Simulation summary

compound; symmetry; case; functional; remark; result
trigonal BeZnS₂; P3m1; phosphorus substituting for sulfur (next to 3 Be and 1 Zn), -3% biaxial strain in the (0001) plane, 1/18 doping; PBEsol; doubtful: it includes the strain energy of another functional's geometry; substitution energy E_sub 2.7 eV
trigonal ordered Ga₀.₅Al₀.₅N; P3m1; zinc substituting for aluminum (site 2 of 3), doped with 8.33% zinc; PBE0; -; "calculated widest DOS gap near the Fermi level EF 3.519 eV; calculated ε(lowest unoccupied) − ε(highest occupied) 0.000 eV; total magnetic moment per cell 1 μ_B; highest spin moment of any atom 0.236 μ_B"